Calculated properties

formula, symmetry, case, theory, remark, formation energy from the elements [eV/atom]
lead metaantimonate (PbSb2O6), Pmma, -, PBEsol, -, -1.30
Ni2RhW, I4/mmm, -, r2SCAN, -, -0.07
MgZnAl4Se8, R3m, -, r2SCAN+D3(BJ), doubtful: it includes the strain energy of another functional's geometry, -0.98
VNi2Si, P21/m, -, RPA@r2SCAN, -, -0.34
Ta2V3W, R-3m, -, r2SCAN, -, -0.17
ordered Hf0.8Zr0.2Mn, P4/mmm, ferromagnetically ordered, WC, doubtful: it includes the strain energy of another functional's geometry, -0.12
In3Zr2Hf3, Immm, -, LDA, doubtful: it includes the strain energy of another functional's geometry, -0.24
ordered PbS0.5Te0.5, P4/mmm, -, MACE-MPA-0 (machine-learned potential), -, -0.41
Re4W2Ti, I4mm, -, SCAN+rVV10, -, -0.08
Ti2WV3C6, P-3m1, -, r2SCAN, -, -0.62
Ni6Se, R-3m, -, SevenNet-0 (machine-learned potential), -, 0.07
Au2C2N2SeS, Pm, -, RPA@r2SCAN, doubtful: it includes the strain energy of another functional's geometry, 0.52
Ru3Ti5, P4/mmm, -, LDA, doubtful: it includes the strain energy of another functional's geometry, -0.57
MgTaRu2, P4/mmm, -, RPA@r2SCAN, doubtful: it includes the strain energy of another functional's geometry, -0.34
Mg4Sb2S, I4/mmm, -, r2SCAN+SOC, -, -0.64
Ge4SnS3Te2, R3m, -, PET-MAD-S 1.6 (machine-learned potential), doubtful: it includes the strain energy of another functional's geometry, -0.14
Ru5MoSi4, P4/mmm, -, MS-B86bl, -, -0.57
Zr2SrBaO6, Pmma, "Pmma ordering, 33% unlike pairs", LAK, doubtful: it includes the strain energy of another functional's geometry, -3.65
AlKTe2, C2/c, -, PBEsol+D3, doubtful: it includes the strain energy of another functional's geometry, -0.73
AgBaPS4, I-4, -, HSE06, -, -0.89
Pb2CaTe2Se, Immm, -, PET-OMat-S (machine-learned potential), -, -0.87
Mg2Cd2S3Te, R3m, -, MACE-MPA-0+D3(BJ) (machine-learned potential), -, -0.88
Ti4Sn3SrO12, Amm2, -, PBEsol, -, -2.57
Zn4SiGeO8, C2/m, -, SevenNet-l3i5+D3(BJ) (machine-learned potential), -, -1.76